Ba₂Sr₆Ca(100) [C2/m], 12.6 Å thick layer
functional: r2SCAN
remark: doubtful
density of states within about 0.2 eV of the Fermi level: 1.502 states/eV per atom

Hf₃ZrRh₂(110) [P4/mmm], 9.2 Å thick layer
functional: HSE06
density of states within about 0.2 eV of the Fermi level: 0.536 states/eV per atom

NbFeIr₂ [P4/mmm], neutral iron antisite on the niobium site (Fe_Nb), pure-element reservoirs, 32-atom supercell
functional: r2SCAN
formation energy: 1.61 eV

Ni₂B(001) [Pnma], 12.5 Å thick layer
functional: r2SCAN
density of states within about 0.2 eV of the Fermi level: 0.574 states/eV per atom